{"formula": "KBi4F13 (potassium bismuth fluoride)", "sg": "I-4, No. 82", "xc": "r2SCAN shifted to the HSE06 gap+SOC", "direct absorption edge (α = 1 μm⁻¹) [eV]": 5.99, "calculated offset of the absorption onset above the band gap [eV]": 0.19, "direct absorption edge (α = 10 μm⁻¹) [eV]": 6.08, "direct optical absorption coefficient α at λ = 589 nm [per μm]": 0.00, "theoretical maximum power conversion efficiency of a 0.5 μm thick solar cell from direct absorption [%]": 0.0}
{"formula": "CsSb2Br7", "sg": "P-1", "xc": "r2SCAN+rVV10 shifted to the HSE06 gap", "refractive index at 589 nm in a direction 32° from the b axis": 2.27, "n(589 nm) at 24° from c": 2.30, "real part of the refractive index at 589 nm with the electric field 28° off the a axis": 2.35}
{"formula": "CsSbCl4", "sg": "C2/m, No. 12", "xc": "r2SCAN+rVV10", "elastic constant C11 [GPa]": 26.1, "elastic constant C12 [GPa]": 8.2, "elastic constant C13 [GPa]": 11.9, "elastic constant C22 [GPa]": 37.0, "elastic constant C23 [GPa]": 9.1, "elastic constant C33 [GPa]": 28.6}
{"formula": "rubidium tetraperoxomolybdate(VI) (Rb2Mo(O2)4)", "sg": "P21/c, No. 14", "xc": "r2SCAN", "m_e* [m0]": 29.00}
{"formula": "Pd9In2Bi", "sg": "P4/mmm", "xc": "r2SCAN", "ħω_p [eV]": 3.50, "square root of the mean-square Fermi velocity [×10⁵ m/s]": 3.63, "ρ_0λ product [×10⁻¹⁶ Ω m²]": 17.7, "minimum plasma energy ħω_p [eV]": 3.20, "maximum plasma energy ħω_p [eV]": 3.64, "ρλ along the most favorable axis [×10⁻¹⁶ Ω m²]": 17.1}
{"formula": "Mg-Ru-Cu-Ga compound MgRuCuGa", "sg": "Pmmm, No. 47", "xc": "r2SCAN", "unscreened Drude plasma energy [eV]": 5.26, "minimum Drude plasma frequency over polarization directions [eV]": 4.62, "position of the lowest plasmon resonance [eV]": 17.17, "plasmonic quality factor −ε_1/ε_2 at 633 nm": 0.08, "solar energy absorption of an opaque layer [%]": 44, "visible light transmittance of a 10 nm film [%]": 43}
{"formula": "Li2Ca3MgSi2N6", "sg": "C2/m", "xc": "r2SCAN shifted to the HSE06 gap", "real part of the refractive index at 589 nm with the electric field 21° off the a axis": 2.13, "n(589 nm) at 31° from c": 2.14, "refractive index for 589 nm light polarised parallel to the b-axis": 2.14}
{"formula": "Pd-Cu-Sn compound Pd2CuSn4", "sg": "R-3m, No. 166", "xc": "r2SCAN", "elastic constant C11 [GPa]": 124, "elastic constant C12 [GPa]": 79.0, "elastic constant C13 [GPa]": 71.2, "elastic constant C33 [GPa]": 146, "elastic constant C44 [GPa]": 39.6, "elastic constant C14 [GPa]": 3.3}